clean RuAl(110), surface Ru atom (bonded to 6 Al and 4 Ru, and to F of the adsorbate; level with the adsorbate-free surface's top heavy atom; one of 4 alike) beside reacted NF3 (split into N (on Al and Ru) and 3 × F (on Al and Ru)), surface coverage 1.00 nm⁻²
functional: RPBE ΔSCF on r²SCAN+rVV10 geometries
remark: its lab check passed, but had no case like this; other products may be lower
Ru 3d5/2 core-level shift with respect to the substrate line: -0.19 eV